crystal, symmetry, system, theory, remark, result
gas-phase reaction SbMe2(NEt2) → SbMe2 + NEt2, -, -, a collision-limit estimate on CCSD(T)//PBE0-D3(BJ), not checked against measurements, common logarithm of an upper bound on the high-pressure-limit rate constant in s⁻¹ at 200 °C -5.0; common logarithm of an upper bound on the high-pressure-limit rate constant in s⁻¹ at 300 °C -0.8; common logarithm of an upper bound on the high-pressure-limit rate constant in s⁻¹ at 400 °C 2.2
bixbyite In₂O₃, "Ia3̄, No. 206", "lanthanum on the indium site, In site with C2 symmetry, neutral charge state", GGA-PBEsol, -, minimum principal value of the onsite force-constant tensor Φ_ii of the lanthanum atom 11.9 eV/Å²; intermediate principal on-site spring constant k_mid of lanthanum 15.4 eV/Å²; on-site spring constant k_max of lanthanum in the direction of greatest stiffness 18.2 eV/Å²
adsorbate-free Cu (111) facet, -, "Cl atom (in Al2Cl5; bonded to Al; one of 2 alike) of reacted Al2Cl6 (split into Al2Cl5 (on Cu) and Cl (on Cu)), adsorbed at a surface density of 1.14 × 10¹⁴ per cm²", RPBE ΔSCF on r2SCAN+rVV10 geometries, "its lab check passed, but had no case like this; other products may be lower", "E_B(Cl 2p3/2) (E_F = 0, calibrated to one experimental line) 198.51 eV"
GaSe-type AlS monolayer on a polar α-In₂Se₃ monolayer, -, "2×2 on √3×√3 cells, rotated by 30°, the polar layer strained to fit, the polar layer's dipole towards GaSe-type AlS, which lies on its fourfold side", HSE06 on r2SCAN+rVV10 geometries, not checked against measurements, calculated band gap 1.5 eV